{"compound": "In-Zn-O in the amorphous phase (In:Zn at. ratio 1:1)", "system": "O atom (bonded to 3 In and 1 Zn; 2.82 Å from the defect) at an O vacancy (charge +2; the missing O was bonded to 2 In and 2 Zn; nearest metals Zn at 2.1 Å, In at 2.3 Å, In at 2.5 Å, Zn at 3.0 Å and Zn at 3.1 Å)", "method": "LAK on r2SCAN geometries", "remark": "such values missed their lab check; a learned potential made the glass", "quadrupole coupling C_Q of ¹⁷O [MHz]": 2.23}
{"compound": "hydroxylated monoclinic HfO2(-111), with 2.3 terminal OH and 2.3 bridging OH per nm²", "system": "surface O atom (bonded to 3 Hf, and to Al of the adsorbate; 1.3 Å below the adsorbate-free surface's top heavy atom) beside intact adsorbed AlMe2(OiPr), coverage 0.76 per nm²", "method": "r2SCAN ΔSCF on r2SCAN+rVV10 geometries", "remark": "its lab check passed, but had no case like this", "core-level O 1s binding energy (from the vacuum level of the adsorbate-free surface, calibrated to one measured line) [eV]": 535.18, "core-level O 1s binding-energy shift (relative to the substrate's own line) [eV]": -0.03, "initial-state part of the O 1s shift (relative to the substrate's own line) [eV]": -0.27, "final-state (screening) part of the O 1s shift (relative to the substrate's own line) [eV]": 0.24}
{"compound": "ScRh6P4", "space_group": "P-6", "system": "at the r2SCAN equilibrium geometry", "method": "r2SCAN + SOC + Boltzmann transport with a constant mean free path", "remark": "the same calculation in r2SCAN missed its lab check; so anisotropic that a polycrystal's value can lie far from the mean", "ordinary weak-field Hall coefficient at 295 K (negative if electron-like) (field along a) [×10⁻¹⁰ m³/C]": -5.69, "ordinary weak-field Hall coefficient at 295 K (negative if electron-like) (field along c) [×10⁻¹⁰ m³/C]": -2.73, "ordinary weak-field Hall coefficient at 295 K (negative if electron-like) (averaged over directions) [×10⁻¹⁰ m³/C]": -4.70}
{"compound": "isolated neutral Sn–Re diatomic system", "system": "lowest state found, referenced to the free atoms", "method": "scalar-relativistic Hartree-Fock", "remark": "not checked against measurements; lacks spin-orbit coupling, which matters here", "interaction energy (1.1 Å apart) [eV]": 192.1, "interaction energy (1.2 Å apart) [eV]": 127.9, "interaction energy (1.3 Å apart) [eV]": 86.28, "interaction energy (1.4 Å apart) [eV]": 59.08, "interaction energy (1.5 Å apart) [eV]": 40.14, "interaction energy (1.6 Å apart) [eV]": 27.02}
{"compound": "non-crystalline Ta2O5 with 4.7 surface OH groups per square nanometer", "system": "reaction O-H* + Ru(EtCp)2 → O-Ru(EtCp)* + EtCpH (Ru(EtCp)2 = bis(ethylcyclopentadienyl)ruthenium) at a full inhibitor layer of acetic acid (bound by AcOH + OH* → C2H3O2* + H2O; 3.9 per nm²), less one molecule per cell,, supercell area 1.27 nm², p_gas = 10 Pa", "method": "transition-state theory on ωB97M-V//r2SCAN+rVV10", "remark": "not checked against measurements; no saddle was found; one patch of a glass that a learned potential made; the products lie above the transition state; the slab has a lower form; with estimated vibrations", "log10 of the reaction probability per collision (250 °C)": -13.0}
{"compound": "Pb", "space_group": "Fm-3m", "system": "surface step with line direction [011] on the (100) plane, unreconstructed monatomic step, vicinal (9 -1 1) surface, terrace width 15.7 Å, averaged over Pb atoms with coordination number 8 (cutoff 4.18 Å)", "method": "PBEsol", "outward displacement from the bulk site (normal to the vicinal surface) [Å]": -0.03, "mean change in its bond lengths from the bulk [%]": -1.5}
{"compound": "isolated neutral Mg–Se diatomic system", "system": "lowest state found, impact parameter b = 0, vs. Ecm", "method": "scalar-relativistic Hartree-Fock", "remark": "not checked against measurements", "distance of closest approach (at 1000 eV) [Å]": 0.4684, "distance of closest approach (at 3000 eV) [Å]": 0.309}
{"compound": "HCHO* decomposition to HCO* + H* over Mo/N-terminated β-Mo2N(001)", "method": "optB88-vdW//rev-vdW-DF2", "remark": "not checked against measurements", "reaction energy (each species adsorbed separately) [eV]": -0.03}
{"compound": "gas-phase ion-pair formation e⁻ + SiH2(tBu) → SiH(tBu)⁺ + H⁻ + e⁻", "method": "PBE0-D3(BJ)//ωB97X-D3(BJ)", "remark": "not checked against measurements", "thermochemical threshold energy at 0 K [eV]": 9.93}
{"compound": "an isolated pair of neutral S and La atoms", "system": "lowest electronic state found, spin-unrestricted", "method": "scalar-relativistic r2SCAN", "net number of unpaired spins (1.3 Å apart)": 3, "net number of unpaired spins (1.6 Å apart)": 1, "net number of unpaired spins (1.8 Å apart)": 1, "net number of unpaired spins (2 Å apart)": 1, "net number of unpaired spins (2.2 Å apart)": 1}
{"compound": "wurtzite-type AlN with zinc substituted on 4.17% and titanium on 4.17% of the cation sites", "system": "zero pressure, single Al44Zn2Ti2N48 SQS realization, uniform (no nucleation or domain walls) switching through the layered hexagonal structure", "method": "r2SCAN+rVV10", "remark": "this method missed its lab check; real films switch at far lower fields", "intrinsic coercive field from the path's steepest slope (forward) [MV/cm]": 28.5, "intrinsic coercive field from the path's steepest slope (backward) [MV/cm]": 28.2}
{"compound": "MoSi2", "space_group": "I4/mmm", "system": "atomic site-swapping disorder, LRO parameter 0.90, ordered = 1, random = 0", "method": "r2SCAN on PBEsol geometries", "remark": "run without spin, though such a defect may be magnetic", "density of states at the Fermi level [states/(eV atom)]": 0.21, "energy above the perfect crystal [eV/atom]": 0.167}